surface step AlH3(N(CH3)3)* → N(CH3)3* + AlH3* on F-precovered Mo(110) (10.7 F per nm²), 1.12 nm² cell by harmonic transition-state theory on r²SCAN+rVV10//rev-vdW-DF2 (remark: the same calculation in rev-vdW-DF2 missed its lab check on clean surfaces' barriers; the layer rearranges into a higher form than its reference, and a lower one may exist; an adsorbed state may be short-lived; it may split as it lands; the layer has a lower arrangement that the search missed; the barrier may be too high, as the path starts above the reactants' lowest state; only an estimate, as no saddle converged; may be too fast, as any rise to the separated fragments isn't counted) -> log₁₀ of the forward rate constant k_f (s⁻¹) at 200 °C -6.9, log₁₀ of the forward rate constant k_f (s⁻¹) at 300 °C -3.3, log₁₀ of the forward rate constant k_f (s⁻¹) at 400 °C -0.8